Simulation summary

With HSE06+D3(BJ), we obtain for La3YO4Br2I2 [I4mm] a heat of formation of -3.25 eV atom⁻¹. With r²SCAN, we obtain for HfSiTa [Ima2] (constrained to the HfZrSi lattice) a nearest-neighbor distance averaged over all atoms of 2.733 Å and a Ta-site bond length averaged over the 15 nearest neighbours of 3.190 Å. With HISS, we obtain for BiCePd [P63/mmc] a mean density of states in a window of roughly ±0.2 eV centred on EF of 0.127 states/eV per atom, a spin polarization around the Fermi energy of 72.12 % and a maximum atom-resolved spin moment of 1.019 Bohr magnetons. With PBEsol, we obtain for chalcopyrite magnesium silicon arsenide (-1% biaxial strain parallel to (110)) (remark: without LO-TO splitting) a highest phonon wavenumber at q = 0 (without LO–TO splitting) of 396 cm⁻¹.